BeSiAs2 (P-6m2) was studied in GGA-PBE (remark: doubtful: it includes the strain energy of another functional's geometry), where its formation energy equals 0.45 eV per atom.

Ir2Cu (P4/mmm) was studied in PET-OMat-S (machine-learned potential), where its formation energy equals 0.82 eV per atom.